Simulation summary

According to r2SCAN, Ta substituting for Zr (site 2 of 2) in D024 ZrPt3 [P63/mmc] (1 in 8) has a DOS within ~0.4 eV of E$_F$ of 0.236 states/eV per atom. At the r2SCAN+D3(BJ)-ATM level, a $\mathrm{Vac_{Cu}}$ (q = 0) center (next to 8 Cu and 2 W) in WCu$_4$ [Pm, No. 6] (30-atom host supercell) shows a DOS within ~0.4 eV of E$_F$ of 0.539 states/eV per atom. At the PET-OMat-S (machine-learned potential) level, the (010) face of Al$_5$As$_2$Sb$_3$ [Cm, No. 8] (thickness t = 8.4 Å) shows a specific surface energy of 0.6 J/m². At the PBEsol level, a neutral W vacancy (site 1 of 4) in Ta2W4Mo [Cm] (28-atom cell, from the pure elements) shows a ΔE$_f$ of 4.3 eV.